1. Sc6Al2O in Fm-3m, C substituting for O, 1 in 4: PBEsol density of electronic states g(E) within roughly 0.4 eV on either side of the Fermi level 0.903 states/eV per atom
2. AlNb2Sc in P4/mmm, magnesium substituting for scandium (Mg_Sc), 1 in 8: r2SCAN+D3(BJ) density of electronic states g(E) within roughly 0.4 eV on either side of the Fermi level 0.777 states/eV per atom
3. Ag2Te2S in P-1, Bi substituting for Te (next to 3 Ag and 1 Te), 1 in 12: LDA density of electronic states g(E) within roughly 0.4 eV on either side of the Fermi level 0.385 states/eV per atom
4. Ga2Ta5Si in Fmmm, neutral gallium-on-silicon antisite defect (Ga_Si), 32-atom cell: AM05 density of electronic states g(E) within roughly 0.4 eV on either side of the Fermi level 0.448 states/eV per atom
5. BaScAu in P4/nmm, Lu substituting for Sc, 1 in 8: PBEsol density of electronic states g(E) within roughly 0.4 eV on either side of the Fermi level 1.236 states/eV per atom
6. Ga7Ca2Ge in P-4m2, neutral gallium-site vacancy (V_Ga) (site 2 of 5), 30-atom cell: HSE03 density of electronic states g(E) within roughly 0.4 eV on either side of the Fermi level 0.248 states/eV per atom
7. CrTaP in P-62m: rMS-RPBEl density of electronic states g(E) within roughly 0.4 eV on either side of the Fermi level 0.632 states/eV per atom, largest atomic spin magnetic moment 0.000 μB
8. Ti3HfC2 in P-3m1: vdW-DF3-opt2 density of electronic states g(E) within roughly 0.4 eV on either side of the Fermi level 0.854 states/eV per atom